## SbOBr [P4/nmm], (001) biaxial strain, ε = +4.5%
rev-vdW-DF2 results
remark: doubtful
hole effective mass (harmonic mean over directions): 0.964 m_0

## Bi2Sb2STe5 [R3m], +1% uniaxial strain along [11-20]
LDA results
hole effective mass (harmonic mean over directions): 0.198 m_0

## InPS [C2/m]
PBEsol+D3(BJ) results
hole effective mass (harmonic mean over directions): 0.943 m_0

## AuBa2O2Br [R-3m]
SCAN results
remark: doubtful
hole effective mass (harmonic mean over directions): 4.517 m_0

## Be3Pb3S2Se4 [Cm], +1.5% strain applied along the [010] axis
LDA (VWN) results
hole effective mass (harmonic mean over directions): 0.625 m_0

## SrBaCl4 [P4/mmm]
GAM results
remark: doubtful
hole effective mass (harmonic mean over directions): 1.280 m_0

## Rb2ScSbS4 [P2/m]
GGA-PBEsol results
remark: doubtful
hole effective mass (harmonic mean over directions): 0.546 m_0

## SbNO [I212121], -1.5% uniaxial strain along [001]
LDA results
hole effective mass (harmonic mean over directions): 1.978 m_0
strain energy: 0.140 meV per atom
uniaxial stress σ (positive in tension): -0.157 GPa

## Ga6PAs5 [R3]
SCAN+rVV10 results
hole effective mass (harmonic mean over directions): 0.132 m_0
median optical transition energy E_med: 4.068 eV

## LiRhSe2 [P-3m1]
GGA-PBEsol results
hole effective mass (harmonic mean over directions): 0.568 m_0
Voigt–Reuss–Hill shear modulus: 35.98 GPa
polycrystalline Young's modulus (Hill): 90.72 GPa
elastic constant C11: 148.7 GPa
elastic constant C12: 54.13 GPa

## Li2O [P4_2/mnm]
WC results
hole effective mass (harmonic mean over directions): 1.563 m_0

## H4MnO2Cl2 [C2/m], uniaxially strained by +3% along [001], zero transverse strain
LDA+U results
remark: not the ground state; doubtful
hole effective mass (harmonic mean over directions): 1.342 m_0

## Cs2Rb2Au2PAs [Pm]
LDA results
hole effective mass (harmonic mean over directions): 0.965 m_0

## HfP2O6F2 [P-3m1]
r2SCAN+D3(BJ) results
remark: doubtful
hole effective mass (harmonic mean over directions): 2.144 m_0

## Mo3S4Se2 [Cm]
rev-vdW-DF2 results
hole effective mass (harmonic mean over directions): 0.826 m_0

## LaHI2 [R3m]
rVV10+SOC results
hole effective mass (harmonic mean over directions): 6.400 m_0

## MoWAs2Br2 [P3m1], (0001) biaxial strain, ε = -2%
rev-vdW-DF2 results
hole effective mass (harmonic mean over directions): 1.290 m_0
strain energy: 10.21 meV per atom
mean in-plane stress (negative in compression): -4.020 GPa

## Cu2KRbC4 [P-4m2]
r²SCAN results
remark: doubtful
hole effective mass (harmonic mean over directions): 1.104 m_0

## RbCsBr2I4 [R-3m]
r²SCAN results
hole effective mass (harmonic mean over directions): 1.704 m_0
Voigt–Reuss–Hill shear modulus: 3.55 GPa
polycrystalline Young's modulus (Hill): 9.41 GPa
elastic constant C11: 15.57 GPa
elastic constant C12: 7.75 GPa

## Mg4Rb2Cs2Sb3As [I4mm]
r²SCAN results
hole effective mass (harmonic mean over directions): 0.561 m_0
Voigt–Reuss–Hill shear modulus: 12.69 GPa
polycrystalline Young's modulus (Hill): 31.53 GPa
elastic constant C11: 52.66 GPa
elastic constant C12: 6.57 GPa

## InSiO3 [P-31m], uniaxially strained by -3% along [1-100], zero transverse strain
TASK results
hole effective mass (harmonic mean over directions): 1.029 m_0

## Tl3SeO4F [I4/mcm], +1.2% uniaxial strain along [001]
r²SCAN results
hole effective mass (harmonic mean over directions): 0.868 m_0
strain energy: 0.178 meV per atom
uniaxial stress σ (positive in tension): 0.344 GPa

## Au3LiNa2C6 [R32]
BEEF-vdW results
hole effective mass (harmonic mean over directions): 0.953 m_0
median optical transition energy E_med: 5.057 eV

## alpha-WO3 [P4/ncc], -0.75% strain applied along the [001] axis
WC results
remark: doubtful
hole effective mass (harmonic mean over directions): 1.677 m_0

## NiBaO2 [Cmcm], under biaxial strain of +2.4% in the (100) plane, other dimensions fixed
GGA-PBEsol results
remark: doubtful
hole effective mass (harmonic mean over directions): 1.387 m_0

## half-Heusler PtTiGe
WC results
hole effective mass (harmonic mean over directions): 0.648 m_0

## Al5P2As3 [Imm2]
TASK results
hole effective mass (harmonic mean over directions): 0.417 m_0

## TiHfYKO6 [F-43m], at the lattice parameters of KLaHfTiO6
HSE06 results
remark: doubtful
hole effective mass (harmonic mean over directions): 1.091 m_0

## LiK4RbAs2 [R-3m]
LAK results
remark: doubtful
hole effective mass (harmonic mean over directions): 1.772 m_0

## BaSiS3 [C2/m], on the lattice of BaSiSe3
PBEsol+D3(BJ) results
hole effective mass (harmonic mean over directions): 1.821 m_0

## C8H10P2 [P2_1/c], pressurized to 1 GPa
rVV10 results
remark: doubtful
hole effective mass (harmonic mean over directions): 2.896 m_0

## C10H14O4Pt [P-1]
rVV10 results
remark: doubtful
hole effective mass (harmonic mean over directions): 2.343 m_0